First-principles data

formula; symmetry; theory; computed band gap E_g [eV]
NbFr₃F₇; Cm; r²SCAN; 0.61
SrInAlF6; P312; HSE; 5.06